Calculated properties

compound	symmetry	case	theory	remark	energy change of the overall reaction per etched atom [eV]
β-ZrF4(100)	-	reaction Zr* + 4 F* + CH3CN(g) → Zr vacancy + ZrF4(CH3CN)(g) at a top Zr atom (originally bonded to 6 F), 1.54 nm² cell	r2SCAN+rVV10	not checked against measurements	2.64
MgCl₂ (101̄4)	-	reaction Mg* + 2 Cl* + en(g) → Mg vacancy + MgCl2(en)(g) (en = ethylenediamine) at a top Mg atom (originally bonded to 5 Cl), lateral cell area of 1.56 nm²	RPBE//r2SCAN+rVV10	not checked against measurements	0.22
crystalline HfF₄	C2/c	etch reaction HfF4(s) + 3 HNMe2(g) → HfF(NMe2)3(g) + 3 HF(g)	ωB97M-V//r2SCAN+rVV10	only r2SCAN+rVV10 has a lab check's verdict	6.20
fluorinated α-Al₂O₃(0001), θ(F) = 15.3 nm⁻²	-	reaction Al* + 3 F* + 2 Ga(NMe2)3(g) → Al vacancy + AlF(NMe2)2(g) + 2 GaF(NMe2)2(g) at a top Al atom (originally bonded to 3 O and 3 F), lateral cell area of 1.37 nm²	RPBE//r2SCAN+rVV10	r2SCAN+rVV10 missed its lab check on which materials etch	2.73
GaF₃(011̄2) carrying one additional GaF₃ formula unit	-	reaction Ga* + 3 F* + 3 Al(CH3)3(g) → Ga(CH3)3(g) + 3 AlF(CH3)2(g) at the added Ga atom (originally bonded to 6 F), lateral cell area of 2.01 nm²	RPBE//r2SCAN+rVV10	r2SCAN+rVV10 missed its lab check on which materials etch	-2.37
NiCl₂ (101̄4)	-	reaction Ni* + 2 Cl* + 2 Hdmae(g) → Ni vacancy + Ni(dmae)2(g) + 2 HCl(g) (dmae = 2-dimethylaminoethoxide) at a top Ni atom (originally bonded to 5 Cl), lateral cell area of 1.44 nm²	HSE06-D3(BJ)//r2SCAN+rVV10	r2SCAN+rVV10 missed its lab check on which materials etch; another spin state is close in energy	3.39
α-AlF3(01-12) with one added AlF3 unit	-	reaction Al* + 3 F* + Ga(NMe2)3(g) → AlF2(NMe2)(g) + GaF(NMe2)2(g) at the added Al atom (originally bonded to 5 F), 1.92 nm² cell	RPBE//r2SCAN+rVV10	r2SCAN+rVV10 missed its lab check on which materials etch	1.83
5-fold site on the ScF₃(100) surface	-	reaction Sc* + 3 F* + 2 PMe3(g) → Sc vacancy + ScF3(PMe3)2(g) at a top Sc atom (originally bonded to 5 F), lateral cell area of 1.62 nm²	HSE06-D3(BJ)//r2SCAN+rVV10	not checked against measurements; the vacancy's form may be peculiar to r2SCAN+rVV10	3.59
fluorinated monoclinic ZrO2(-111), with 18.0 F per nm²	-	reaction Zr* + 4 F* + 4 Hacac(g) → Zr vacancy + Zr(acac)4(g) + 4 HF(g) at a top Zr atom (originally bonded to already come out onto the surface, 6.4 Å from its site, and has 6 F), in a rebuilt form of the surface, 1.33 nm² cell	rev-vdW-DF2//r2SCAN+rVV10	r2SCAN+rVV10 missed its lab check on which materials etch; the surface has many rebuilt forms, and lower ones may exist; the surface is metastable, as it has a lower form	2.45
MgF₂ (110)	-	reaction Mg* + 2 F* + Ga(NMe2)3(g) → Mg vacancy + MgF(NMe2)(g) + GaF(NMe2)2(g) at a top Mg atom (originally bonded to 5 F), lateral cell area of 1.58 nm²	ωB97M-V//r2SCAN+rVV10	r2SCAN+rVV10 missed its lab check on which materials etch	6.68
HfF₄ (100)	-	reaction Hf* + 4 F* + 3 CH3COOH(g) → Hf vacancy + HfF(CH3COO)3(g) + 3 HF(g) at a top Hf atom (originally bonded to 6 F), lateral cell area of 1.52 nm²	r2SCAN+rVV10	this method missed its lab check on which materials etch	3.74
crystalline BaF₂	Fm-3m	etch reaction BaF2(s) + HI(g) → BaFI(g) + HF(g)	RPBE//r2SCAN+rVV10	only r2SCAN+rVV10 has a lab check's verdict	2.44
fluorinated (101̄0) facet of wurtzite-phase ZnO carrying 11.9 F per square nanometre	-	reaction Zn* + 2 F* + NH3(g) → Zn vacancy + ZnF2(NH3)(g) at a top Zn atom (originally bonded to 4 F and 1 O), lateral cell area of 1.34 nm²	HSE06-D3(BJ)//r2SCAN+rVV10	not checked against measurements; the surface is metastable, as it has a lower form	1.66
bulk-phase Co	P63/mmc	etch reaction Co(s) + Hacac(g) → Co(acac)(g) + 0.5 H2(g)	rev-vdW-DF2//r2SCAN+rVV10	only r2SCAN+rVV10 has a lab check's verdict; its electronic state is in doubt	3.15
crystalline ZnF₂	P42/mnm	etch reaction ZnF2(s) + 2 H(Me2amd)(g) → Zn(Me2amd)2(g) + 2 HF(g) (Me2amd = N,N'-dimethylacetamidinate)	rev-vdW-DF2//r2SCAN+rVV10	only r2SCAN+rVV10 has a lab check's verdict	2.22
crystalline PbF₂	Fm-3m	etch reaction PbF2(s) + 2 Hhfac(g) → Pb(hfac)2(g) + 2 HF(g)	r2SCAN+rVV10	-	1.75
fluorinated β-Ga₂O₃(010) with 11.6 F/nm²	-	reaction Ga* + 3 F* + SiH4(g) → Ga vacancy + GaHF2(g) + SiH3F(g) at a top Ga atom (originally bonded to 3 F and 2 O), lateral cell area of 1.37 nm²	RPBE//r2SCAN+rVV10	r2SCAN+rVV10 missed its lab check on which materials etch; the surface is metastable, as it has a lower form	1.46
am-HfO₂ with 6.7 F per nm² of surface	-	reaction Hf* + 4 F* + 3 SiH4(g) → Hf vacancy + HfH3F(g) + 3 SiH3F(g) at a top Hf atom (originally bonded to 5 F and 1 O), lateral cell area of 1.19 nm²	r2SCAN+rVV10	this method missed its lab check on which materials etch; one patch of a glass that a learned potential made; the surface is metastable, as it has a lower form	7.84
crystalline SnO₂	P42/mnm	etch reaction SnO2(s) + 4 Hhfac(g) → Sn(hfac)4(g) + 2 H2O(g)	r2SCAN+rVV10	-	0.43
LaF₃ (0001)	-	reaction La* + 3 F* + DME(g) → La vacancy + LaF3(DME)(g) (DME = 1,2-dimethoxyethane) at a top La atom (originally bonded to 9 F), lateral cell area of 1.33 nm²	r2SCAN+rVV10	not checked against measurements	4.80
bare (0001) surface of hexagonal La₂O₃	-	reaction La* + 3 HCOOH(g) → La vacancy holding 3 H + La(HCOO)3(g) at a top La atom (originally bonded to 6 O), lateral cell area of 1.20 nm²	rev-vdW-DF2//r2SCAN+rVV10	r2SCAN+rVV10 missed its lab check on which materials etch	-1.25
crystalline SnF₄	I4/mmm	etch reaction SnF4(s) + TMEDA(g) → SnF4(TMEDA)(g) (TMEDA = tetramethylethylenediamine)	ωB97M-V//r2SCAN+rVV10	only r2SCAN+rVV10 has a lab check's verdict	-0.64
CaF2(111)	-	reaction Ca* + 2 F* + 2 Al(CH3)3(g) → Ca vacancy + Ca(CH3)2(g) + 2 AlF(CH3)2(g) at a top Ca atom (originally bonded to 7 F), 1.52 nm² cell	ωB97M-V//r2SCAN+rVV10	r2SCAN+rVV10 missed its lab check on which materials etch	7.83
InF₃ (011̄2)	-	reaction In* + 3 F* + SiH4(g) → In vacancy + InHF2(g) + SiH3F(g) at a top In atom (originally bonded to 6 F), lateral cell area of 1.17 nm²	ωB97M-V//r2SCAN+rVV10	r2SCAN+rVV10 missed its lab check on which materials etch	3.76